Task: estimate the r2SCAN result for Sr₂Cu₄AlSi₃ [P4̄m2].
Answer: cell volume per atom 17.5 Å³ per atom

Task: estimate the r2SCAN result for TaNi4Cu [F-43m].
Answer: shortest Ni–Ni bond length 2.31 angstrom, shortest Ni–Cu bond length 2.72 angstrom and shortest Ta–Ni bond length 2.72 angstrom

Task: estimate the r2SCAN shifted to the HSE06 gap result for Mg₄SnN₄ [P1̄].
Answer: calculated absorption threshold measured from the band-gap energy 0.08 eV, photon energy hν at the 10 per micron onset of direct absorption 3.22 eV, α at 589 nm (direct transitions only) 3.3 per μm and maximum theoretical PV efficiency for a 0.5-micrometer-thick absorber (direct absorption only) 25.4 %

Q: What does r2SCAN give for La₃PdSn₃Ge₂ [P6̄2m]?
A: The magnitude of e²qQ/h at the Ge site is 71.0 MHz and the highest zero-field quadrupole resonance frequency of the Ge nuclei is 11.8 MHz.